Computed values

Q: What does RPBE//rev-vdW-DF2 give for the reaction Ir(C2H4)2(Cp)* → Ir(cyclo[CCHCHCHCH])(C2H4)2* + H* on Ir(111) (remark: the barrier may be too low, as DFT didn't follow the whole path; no saddle, as the path falls straight to the products; the reactant is unbound in this method, so this means little)?
A: The barrier along the proposed path, relative to the adsorbed reactant is 0.30 eV.